Task: estimate the r²SCAN result for cleavage along a (111) plane doped with Cd at Rh sites in metallic rhodium (Fm-3m) (Cd areal density 4.0 nm⁻², i.e. 1 per 4 in-plane primitive cells, uncharged cell, interlayer spacing 2.19 Å at the cut) (remark: this method missed its lab check; r2SCAN probably overstates the clean faces' magnetism).
Answer: change in the relaxed work of separation per Cd atom (its segregation energy from the crystal to the new surface, negative if it embrittles) -1.18 eV and relative change in the relaxed work of separation (from the pure crystal's) -16.7 %